First-principles data

r²SCAN predicts that Sr3Sc2P4 (C2/c) has a density of 3.17 g/cm³ and an atomization energy per atom of 4.41 eV per atom.
r²SCAN predicts that LiNb2O5 (Cmcm) has an E_form of -2.75 eV per atom.
r²SCAN gives PrNiSb (F-43m) an E_form of -0.91 eV per atom.
r²SCAN predicts that the CsCl-type HfOs (110) surface has a γ_surf of 2.84 J m⁻².
r2SCAN+rVV10 predicts that AgCu2AsO4 (P-42c) has an E_form of -0.76 eV per atom.
r2SCAN+rVV10 gives MnSi2Bi (P4/nmm) a volume per atom of 18.1 Å³ per atom.
r2SCAN+U gives NiTiSiO5 (Pnma) a volume per atom of 11.1 Å³ per atom.
r²SCAN predicts that the KRu4O8 (301) surface (I4/m) has a γ_surf of 1.20 J m⁻².
r2SCAN+rVV10 gives Ni2GaAlS5 (P6_3mc) an E_form of -0.80 eV per atom.
r²SCAN predicts that Cu3Zn2O5 (C2) has a density of 5.93 g/cm³, a decomposition energy ΔEd (compound minus competing phases) of 32 meV/atom and an atomization energy per atom of 3.97 eV per atom.
HSE gives rock-salt CoO (Fm-3m) a computed minimum direct energy gap of 4.22 eV.
r2SCAN+rVV10 gives Ir2SiO7 (P222_1) an E_form of -1.44 eV per atom.
r²SCAN gives TiWSn2 (P2_1/m) a maximum atomic magnetic moment μ_max of 0.57 Bohr magnetons, a μ_0M_s of 0.00 T, a magnitude of the spin polarization at the Fermi level of 0.00 % and an energetic preference for ferromagnetism over the lowest-lying alternative ordering of -5 meV per magnetic atom.
r2SCAN+rVV10 gives the Fr2SrCdAt6 (103) surface (I4/m) a γ_surf of 0.27 J m⁻².
r2SCAN+rVV10 gives Ni4Co3V9B18N18Cl32 (P3m1) an E_form of -1.42 eV per atom.
r2SCAN+rVV10 gives PtV2Te3 (P3m1) (remark: the magnetic order is undecided) a net magnetic moment μ of 0.35 μB per atom.